ωB97M-V//r²SCAN+rVV10 gives tris(cyclopentadienyl)lanthanum adsorbed on a full inhibitor layer of butanethiol (bound by BuSH + OH* → C4H9S* + H2O; 3.3 per nm²) on a-HfO$_{2}$ (6.7 OH/nm²) (A = 1.19 nm² per cell) (remark: not checked against measurements; includes a rearrangement of the surface; one patch of a glass that a learned potential made) an E$_{ads}$ of the molecule (negative = bound) of -1.48 eV. transition-state theory on r²SCAN+rVV10 predicts that the reaction [C8H17O3P]H* + MoCl5 → [C8H17O3P]MoCl4* + HCl at a full inhibitor layer of octylphosphonic acid (bound by OctPO3H2 → PC8H18O3* + ½ H2; 5.0 per nm²) on clean TiN(100) (surface cell area 1.78 nm², p = 10 Pa) (remark: not checked against measurements; a higher saddle may lie on the way; with estimated vibrations) has a log10(k_−1/s⁻¹) for the reverse step at 400 °C of 3.7 and a log10 of the probability of reaction per gas-surface collision at 400 °C of -4.0.